Calculated properties

LAK on r²SCAN geometries run on underdense amorphous InGaZnO4 of density 5.53 g/cm³, O atom (bonded to 2 In and 1 Zn; 3.35 Å from the defect) at interstitial H (charge -1; as H on metal; nearest metals In at 1.9 Å, In at 2.0 Å, In at 3.6 Å, In at 3.7 Å and In at 3.7 Å) (remark: such values missed their lab check; a learned potential made the glass; usually not the lowest form at this charge) finished: quadrupole coupling C_Q of ¹⁷O = 4.91 MHz